Within GGA-PBEsol, perovskite SrHfO3 containing 1 Sr vacancy and 2 interstitial H per 8 formula units (lowest-energy configuration found, zero stress, space group Pm, pseudocubic axes with a ≤ b ≤ c) (remark: the same calculation in PBEsol on the r2SCAN+rVV10 structure missed its lab check) is found to have an optical permittivity along a of 4.35, an optical permittivity along b of 4.35 and an optical permittivity along c of 4.19.
diffusion of the interstitial O along the coincidence interface of Al3Sc(111) with Ta-terminated WC-type TaN(0001) (matched at 1:4 surface cells, rotated by 0°, TaN strained by -1.6% and -1.6%) was studied in GGA-PBEsol (remark: the same calculation in r2SCAN missed its lab check; an idealized interface), where its migration barrier (along [10-1]) equals 0.46 eV, its migration barrier (along [-12-1]) equals 0.46 eV, its migration barrier in the easiest direction minus the bulk's equals 0.04 eV and its migration barrier in the easiest direction minus the bulk's, plus the segregation energy equals -0.15 eV.
the aqueous cleavage of the Si-O bond of Si(CH3)3-OSi(OH)3 (a cluster model of a silylated oxide or low-k film) by water (helped by acetic acid) (with 3 extra water molecules treated explicitly, 1 mol L⁻¹ etchant, direct pathway involving no adduct) was studied in r2SCAN-D4/SMD//B3LYP-D4 (remark: this method missed its lab check), where its Gibbs energy barrier at 25 °C (largest rise from the reactants or any minimum reached first) equals 86.4 kJ/mol and its log10 of the Eyring rate per bond in s⁻¹ (25 °C, 1 mol/L of etchant) equals -2.3.
Within B2GP-PLYP-D3(BJ)//ωB97X-D3(BJ), the gas-phase dissociative electron attachment e⁻ + SiMe3(NCO) → SiMe3 + NCO⁻ (remark: not checked against measurements) is found to have a thermochemical threshold energy at 0 K of 1.86 eV.
Within detailed balance with unit sticking on r2SCAN+rVV10//rev-vdW-DF2, adsorbed Zn(C2H5)(acac) on the copper (111) surface (acac: acetylacetonate) (remark: the same calculation in rev-vdW-DF2 missed its lab check on binding energies) is found to have a log10 of the desorption rate constant in s⁻¹ (200 °C) of 0.4, a log10 of the desorption rate constant in s⁻¹ (300 °C) of 3.4 and a log10 of the desorption rate constant in s⁻¹ (400 °C) of 5.5.
Within DD-RSH-CAM, Sn_Zn in zinc selenide (ZnSe) is found to have a distance from the Sn atom to its nearest neighbour, Se (charge +2) of 2.52 Å, a displacement of the Sn atom from the lattice site (charge +2) of 0.03 Å, a distance from the Sn atom to its nearest neighbour, Se (charge +1) of 2.65 Å, a displacement of the Sn atom from the lattice site (charge +1) of 0.06 Å, a distance from the Sn atom to its nearest neighbour, Se (charge 0) of 2.72 Å and a displacement of the Sn atom from the lattice site (charge 0) of 0.80 Å.
the anatase polymorph of TiO2 with 2 O-site vacancies and substitution of 4 Ti by Al per 12 formula units (most stable configuration found, cell and ions fully relaxed, C2/c symmetry, ideal anatase axes (a ≤ b)) was studied in GGA-PBEsol (remark: not checked against measurements), where its lattice constant a equals 3.510 Å, its lattice constant b equals 3.862 Å, its lattice constant c equals 9.873 Å, its volume per formula unit equals 33.27 Å³ and its largest deviation of a cell angle from 90° equals 6.0 degrees.
Within r2SCAN+rVV10, the 180° wall between polar domains on the (21-30) plane of wurtzite ZnO (at -4% biaxial strain transverse to the polar axis, IDB* domain wall, kink-to-kink distance 2½ cells, step carried by the kinks already present) (remark: not checked against measurements) is found to have a wall energy of 270.1 mJ/m², a barrier for the whole wall to move one step of 151.1 mJ/m² and a change in polarization across the wall of 207.7 μC/cm².